{"formula": "BaAuInAs2", "sg": "P3m1", "case": "neutral Ba vacancy, 30-atom cell", "xc": "GGA-PBEsol", "calculated gap between filled and empty levels [eV]": 0.000}
{"formula": "ZnGeCSe", "sg": "I212121", "xc": "PBE0", "calculated widest gap near the Fermi level [eV]": 1.339, "calculated gap between filled and empty levels [eV]": 1.339}